Crystal; Symmetry; System; Functional; Remark; Shortest Rh–O bond length, q = +3 [Å]; Rhodium displacement from the lattice site in the +3 charge state [Å]; Shortest Rh–O bond length, q = +1 [Å]; Rhodium displacement from the lattice site in the +1 charge state [Å]; Shortest Rh–O bond length, q = 0 [Å]; Rhodium displacement from the lattice site in the 0 charge state [Å]
ordered Hf₀.₅Zr₀.₅O₂; P1̄, no. 2; Rh_Hf, alloy with an ordered atomic arrangement; HSE; this charge state isn't settled; 1.81; 0.41; 1.89; 0.21; 1.92; 0.23